Computed values

Compound, Space group, System, Method, Remark, Result, measured
ordered Mg0.25Zn0.75O, #38, -2.4% biaxial strain in the (010) plane, SCAN, -, hole effective mass (harmonic mean over directions) 0.720 m_0, -
AlH3, R-3c, "+2% uniaxial strain along [0001], other dimensions held", DFT-r2SCAN, doubtful, hole effective mass (harmonic mean over directions) 3.210 m_0, -
Ge2BiGaS5, #156, -, rev-vdW-DF2, -, hole effective mass (harmonic mean over directions) 0.505 m_0, -
otavite (CdCO3), -, "+4.5% biaxial strain in the (0001) plane, other dimensions held", MS2, -, hole effective mass (harmonic mean over directions) 1.859 m_0, -
CdPbSSe, #160, "+1.5% biaxial strain in the (11-20) plane, other dimensions held", DFT-PBEsol, -, hole effective mass (harmonic mean over directions) 0.428 m_0; strain energy 4.332 meV per atom; mean in-plane stress σ_∥ (positive = tensile) 2.049 GPa, -
HfSnGe2O8, I-4, -, DFT-PBEsol, doubtful, hole effective mass (harmonic mean over directions) 4.707 m_0, -
zinc-blende InP, F-43m, "+1.5% uniaxial strain along [110], other dimensions held", RPBE, -, hole effective mass (harmonic mean over directions) 0.114 m_0, "unstrained InP (zincblende, F-43m): hole mass = 0.6 m_e"
TlGaSeTe, #69, -, DFT-PBEsol, doubtful: the gap is so narrow that the bands may be inverted, hole effective mass (harmonic mean over directions) 0.364 m_0, -